Task: estimate the r2SCAN result for ZnCd₃TeSe₂S (Cm).
Answer: V/N 27.8 A^3/atom

Task: estimate the PBEsol result for the N(O) defect (site 2 of 10) in Ta₂NbVO₁₀ (Pm) (5% N).
Answer: total magnetic moment per cell 1 μB and maximum spin magnetic moment on a single atom 0.741 μB

Q: What does SCAN give for a neutral Ga vacancy in InGa2As3 (Cm) (30-atom cell, from the pure elements) (remark: doubtful: it includes the strain energy of another functional's geometry)?
A: The formation enthalpy is 3.88 eV.

Task: estimate the r2SCAN result for a 2D sheet of MoW₂S₃Te₃ (remark: doubtful: it includes the strain energy of another functional's geometry).
Answer: alloy formation energy referenced to the corresponding MoSTe and WSTe sheets -2.495 meV atom⁻¹